{"compound": "Mg5ZnTe6", "space_group": "P-31m", "system": "-1% strain applied along the [0001] axis", "method": "SG4", "remark": "without LO-TO splitting", "top optical phonon [cm⁻¹]": 300}
{"compound": "Sn2TiS3Se3", "space_group": "P3m1", "method": "rVV10", "remark": "without LO-TO splitting", "top optical phonon [cm⁻¹]": 314}
{"compound": "SrAlF6", "space_group": "Fm-3m", "method": "r²SCAN", "remark": "without LO-TO splitting", "top optical phonon [cm⁻¹]": 593}
{"compound": "TiNi5Al4", "space_group": "P4/mmm", "method": "PBEsol", "remark": "without LO-TO splitting", "top optical phonon [cm⁻¹]": 364}
{"compound": "BaHfAs2O8", "space_group": "C2/m", "method": "r2SCAN+D3(BJ)-ATM", "remark": "without LO-TO splitting", "top optical phonon [cm⁻¹]": 961}
{"compound": "CrCo8", "space_group": "I4/mmm", "method": "PET-OMat-S (machine-learned potential)", "remark": "without LO-TO splitting", "top optical phonon [cm⁻¹]": 239}
{"compound": "CaZn2Si2", "space_group": "P63/mmc", "method": "PET-OMAD-S (machine-learned potential)", "remark": "without LO-TO splitting", "top optical phonon [cm⁻¹]": 305}
{"compound": "Ga4P3As", "space_group": "P3m1", "system": "+1% biaxial strain in the (11-20) plane", "method": "PBEsol", "remark": "without LO-TO splitting", "top optical phonon [cm⁻¹]": 366}
{"compound": "baddeleyite-type TiO2", "space_group": "P21/c", "system": "+1.5% shear strain between [100] and [010]", "method": "PBEsol", "remark": "without LO-TO splitting", "top optical phonon [cm⁻¹]": 780, "measured": "unstrained TiO2 (rutile, P42/mnm): highest zone-centre phonon = 826 cm⁻¹ (B2g, highest Raman-active mode)"}
{"compound": "Rb2BaSn2Te4", "space_group": "C2/m", "method": "PBEsol", "remark": "without LO-TO splitting", "top optical phonon [cm⁻¹]": 159}
{"compound": "Fe7Ni", "space_group": "Im-3m", "method": "r²SCAN", "remark": "without LO-TO splitting", "top optical phonon [cm⁻¹]": 321}
{"compound": "MgScNO", "space_group": "Pmma", "method": "PBEsol", "remark": "without LO-TO splitting", "top optical phonon [cm⁻¹]": 573}